Computed values

crystal; symmetry; system; method; remark; result
intermediate of the gas-phase oxidative addition Ru(dmbd)(CO)2 + HCl → RuH(dmbd)Cl(CO)2; -; "singlet, with both the old and the new bonds; dmbd: 2,3-dimethylbutadiene"; r2SCAN-D4//ωB97X-D3(BJ); not checked against measurements; enthalpy relative to the separated reactants at 298 K -39.5 kJ mol⁻¹
bare Mo(110); -; "reaction C5H14NSi* + H2O → SiMe3(NMe2) + OH* at a full inhibitor layer of (dimethylamino)trimethylsilane (bound by SiMe3(NMe2) → SiC5H14N* + ½ H2; 2.0 per nm²), 1.54 nm² cell, gas at 10 Pa"; transition-state theory on optB88-vdW//r2SCAN+rVV10; r2SCAN+rVV10 missed its lab check on layers' densities and losses; "base-10 logarithm of the reverse rate coefficient in s⁻¹ at 250 °C 3.9; k_B T² d ln k_des/dT for the gaseous product at 250 °C 1.16 eV; log10[k_des(product) (s⁻¹)] at 250 °C 7.8; log10 of the reaction probability at 250 °C -4.2"
halite-type AlN with lutetium replacing 8.33% of the host cations; -; fully relaxed Al44Lu4N48 supercell, one special quasi-random structure; r2SCAN+rVV10; -; cell volume divided by the number of cation sites 17.40 Å³
pristine RuAl (110) facet; -; "surface Ru atom (bonded to 6 Al and 4 Ru, and to S of the adsorbate; 0.2 Å above the adsorbate-free surface's top heavy atom; one of 2 alike) beside reacted SF4 (split into FS (on Ru), F (on Al) and 2 × F (on Al and Ru)), surface coverage 1.00 nm⁻²"; RPBE ΔSCF on r2SCAN+rVV10 geometries; "its lab check passed, but had no case like this; its calibration, in a metal, may not carry over; other products may be lower"; Ru 3d5/2 core-electron binding energy (CEBE) from E_F on a scale anchored to one measured line 279.09 eV
Al; Fm-3m, #225; freestanding 0.8-nm-thick (100)-oriented thin film, 4 ML, T = 300 K, I ∥ [011]; PBEsol on rescaled r2SCAN geometries; not checked against measurements; "width-normalized ballistic conductance at ΔE_F = -0.2 eV 15.2 G₀/nm; width-normalized ballistic conductance at ΔE_F = -0.1 eV 15.6 G₀/nm; width-normalized ballistic conductance at ΔE_F = +0.1 eV 16.0 G₀/nm; width-normalized ballistic conductance at ΔE_F = +0.2 eV 16.2 G₀/nm"
gas-phase reaction AsF → As + F; -; -; r2SCAN-D4//PBE0-D3(BJ); -; bond-breaking enthalpy at 298 K 417.4 kJ mol⁻¹
bare Cu(111); -; "reaction HfCp(NMe2)3 → C11H22HfN3* + H* (by C-H scission; HfCp(NMe2)3 = (cyclopentadienyl)tris(dimethylamido)hafnium) at a full inhibitor layer of ethanol (bound by EtOH → C2H5O* + ½ H2; 4.7 per nm²), 1.48 nm² cell, gas at 10 Pa"; transition-state theory on rev-vdW-DF2//r2SCAN+rVV10; "not checked against measurements; a product has no bond to the surface, and might desorb; assumes that the H is carried off; the inhibitors move aside, over an unknown barrier; with estimated vibrations"; "log10 of the site-normalized net reaction rate in s⁻¹ at 150 °C, with competing channels neglected -12.0; log10 of the site-normalized net reaction rate in s⁻¹ at 250 °C, with competing channels neglected -10.2; log10 of the site-normalized net reaction rate in s⁻¹ at 350 °C, with competing channels neglected -9.0"
amorphous InGaZnO4 with 6.9 OH/nm²; -; "reaction O-H* + O-WF5* → (O)2WF4* + HF (later ligand exchange; following O-H* + WF6 → O-WF5* + HF; the grafted W is bonded to one O and one OH of the surface), 1.16 nm² supercell"; ωB97M-V//r2SCAN+rVV10; "not checked against measurements; one patch of a glass that a learned potential made"; "E_rxn to fully separated products 0.42 eV; surface reaction energy excluding product desorption 0.21 eV; desorption energy of the volatile product 0.21 eV"
Hf-doped wurtzite AlN with Hf on 12.5% of cation sites and charge-compensating vacancies on 4.17% of cation sites; -; fully relaxed Al40Hf6N48 supercell, one special quasi-random structure; DFT (r2SCAN); the same calculation in r2SCAN+rVV10 missed its lab check; square of the thickness-mode electromechanical coupling factor k_t 15.0 %
Mg-doped monoclinic Hf0.5Zr0.5O2 (P21/c) with 3.12% of cation sites doped, charge-compensating O vacancies on 1.56% of O sites and uncompensated O vacancies on a further 3.12%; -; fully relaxed Zr16Hf15MgO61 supercell, one special quasi-random structure; r2SCAN+rVV10; not checked against measurements; "pseudocubic short-axis length 5.107 angstrom; middle pseudocubic lattice parameter 5.188 angstrom; largest pseudocubic lattice parameter 5.276 angstrom"
B4 OZn; -; hydrogen at an interstitial site complexed with a substitutional silver impurity at the zinc site, net charge 0 e; DFT (r2SCAN); -; "Bader effective charge of an individual Zn atom at a distance of 3.4 Å from the defect center 1.27 e; Bader effective charge of an individual Zn atom at a distance of 3.5 Å from the defect center 1.27 e; mean Bader charge per atom for 2 Zn atoms lying 3.6 Å from the defect center 1.27 e; mean Bader charge per atom for 2 O atoms lying 4.0 Å from the defect center -1.27 e"
gas-phase dissociative electron attachment e⁻ + MoCpMe → MoCp + CH3⁻; -; -; CCSD(T)//ωB97X-D3(BJ); "not checked against measurements; some of this molecule's thresholds have a large triples correction"; thermochemical threshold at 0 K 3.10 eV
SiMe2(NMe2)2 adsorbed on bare Ni(111); -; coverage 1.20 per nm², intact; r2SCAN+rVV10; this method missed its lab check; adsorption energy, negative when adsorption is favourable -1.59 eV
the gas-phase dissociative ionization e⁻ + Ta(NH2)2 → Ta(NH2)⁺ + NH2 + 2 e⁻; -; -; PBE0-D3(BJ)//ωB97X-D3(BJ); "not checked against measurements; a ground state's spin is unsure"; thermochemical threshold at 0 K 11.08 eV
first transition state in the aqueous cleavage of the Si-C bond of SiF3-CH3 (a cluster model of a low-k organosilicate) by OH⁻ with N(CH3)4⁺; -; "3 further explicit waters, etchant at 1 mol/L, its parts already together, associative path; at this point: Si-O forms and H transfer"; B3LYP-D4/C-PCM; -; "interatomic distance r(Si-C) for the bond to the departing group 1.819 angstrom; imaginary frequency (absolute value) 35 1/cm; length of the forming Si–O bond 2.909 angstrom; entering group–reaction centre–leaving group angle 81 degrees"
clean (-111)-oriented monoclinic HfO2 surface; -; "surface Hf atom (bonded to 6 O, and to F of the adsorbate; 1.0 Å below the adsorbate-free surface's top heavy atom; one of 2 alike) beside the adsorbed product of the step MoF6 → MoF5* + F*, surface coverage 0.76 nm⁻²"; r2SCAN+rVV10; the product may have lower forms; "length of the shortest hafnium–oxygen bond 2.04 angstrom; max. Hf-O bond distance 2.37 angstrom; distance from surface Hf to the bonded F atom of the adsorbate 2.11 angstrom"
the gas-phase reaction InMe2(NHEt) → InHMe2 + HN=CHMe; -; -; ωB97M-V//PBE0-D3(BJ); not checked against measurements; "molar enthalpy of reaction, Δ_rH_m, at 298 K 103.5 kJ mol⁻¹; reaction Gibbs energy, Δ_rG, at T = 298 K and p = 1 bar 56 kJ mol⁻¹; reaction Gibbs energy, Δ_rG, at T = 500 K and p = 1 bar 22 kJ mol⁻¹; reaction Gibbs energy, Δ_rG, at T = 700 K and p = 1 bar -12 kJ mol⁻¹"
Ga2O3 in the amorphous phase; -; O atom (neighbours Ga at 1.82 Å (which has 4 O), Ga at 1.84 Å (5 O), Ga at 1.85 Å (4 O)), non-defective cell, melt-quench realization 1; LAK ΔSCF on r2SCAN geometries; "not checked against measurements; a learned potential made the glass"; O 1s core-level binding energy shift relative to the O average in the defect-free film 0.49 eV
amorphous Si3N4 surface with 4.3 NH2 nm⁻² and 4.3 NH nm⁻²; -; "reaction N-H* + Hf(NMe2)4 → N-Hf(NMe2)3* + HNMe2 (Hf(NMe2)4 = tetrakis(dimethylamido)hafnium) at a full inhibitor layer of butyltrihydroxysilane (bound by Si(nBu)(OH)3 + NH2* → SiC4H11O3* + NH3; 3.4 per nm²), less one molecule per cell,, surface cell area 1.16 nm²"; HSE06-D3(BJ)//r2SCAN+rVV10; "not checked against measurements; its edge-sharing tetrahedra may be unusually reactive; one patch of a glass that a learned potential made; the reference layer relaxed to a lower form; the slab has a lower form"; adsorbed-product state energy with respect to the isolated reactants 0.01 eV
Ti(C6H6)(NH3)* → Ti(C6H6)* + NH3* on N/Ti-terminated TiN(100); -; -; RPBE//rev-vdW-DF2; this method puts whole depositions too far uphill; reaction energy relative to isolated adsorbed species, without coadsorbate interactions -0.18 eV
2H-MoS2; -; substitutional boron impurity at the molybdenum site; hybrid DFT (HSE06); -; "d_min(B–S), q = 0 1.90 angstrom; B off-site displacement, q = 0 0.90 angstrom; d_min(B–S), q = -1 1.89 angstrom; B off-site displacement, q = -1 0.89 angstrom; d_min(B–S), q = -2 1.89 angstrom; B off-site displacement, q = -2 0.84 angstrom"
MFM capacitor at 0 V (ferroelectric: tetragonal P4mm PbTiO3 (001), both electrodes: Rh (001)); -; 17 cation planes thick, ending in TiO2, fcc Rh strained to fit the film, abrupt single-domain model; PBEsol with a finer k-mesh on r2SCAN+rVV10 geometries; "the same calculation in HSE06 missed its lab check; carriers spilled into the film in r2SCAN+rVV10, so barriers and fields reflect a pinned band edge, not the interface"; "φ_Bn at the interface where P points from the electrode into the film 0.52 eV; Φ_n (P pointing toward the interface) -0.26 eV; hole SBH at the interface on the tail side of the polarization vector 1.12 eV; Schottky barrier for holes Φ_Bp (P toward the contact) 1.91 eV"
single Co adatom on Ta(110) with In in a quarter of its top layer; -; -; r2SCAN+rVV10; "functionals disagree on its spin; the added element's arrangement is assumed"; energy change upon incorporation by exchange with a surface atom -0.761 eV
c-In2O3; -; gold at an interstitial site, most stable configuration on the diffusion path; hybrid DFT (HSE06); not checked against measurements; "relaxation volume of the defect with charge +3, electron chemical potential at the VBM 20.1 Å³; relaxation volume for q = +3, E_F at the CBM 38.0 Å³"